With DFT-HSE06, we obtain for a (110) slab of Fe3PdPt2 in P4/mmm (7.6 Å film) (remark: doubtful: it includes the strain energy of another functional's geometry) a surface energy of 1.87 J/m2.
With DFT-r2SCAN, we obtain for a (001) slab of Br4HgPb2 in C2/m (7.2 Å film) a surface energy of 0.17 J/m2.